At the vdW-DF2 level, bis(hexafluoroacetylacetonato)palladium adsorbed on bare Cu(111) (molecular adsorbate, areal density 0.67 nm⁻²) shows a min. d(Pd–Cu), adsorbate Pd to surface Cu of 2.70 Å.